r2SCAN+rVV10 gives the reaction P-O + CH3OH → P-OCH3 + H-O of one molecule with one P-O bond in amorphous Si₂₈B₆P₄O₇₅ (BPSG, 3 B : 2 P : 14 Si) (initial state with the molecule next to a single representative bond, d(P–O) = 1.57 Å, ∠P–O–Si = 163°, attacked P bonded to 4 O, leaving O to 1 P + 1 Si) (remark: the glass is a bond-switching model) a distance between the attacked P and the leaving O of 1.56 Å, a P–O_mol distance at the attacked P of 3.23 Å, an internuclear distance r from the transferred H to the O of the attacking molecule of 0.98 Å and a r(leaving O···transferred H) of 3.01 Å.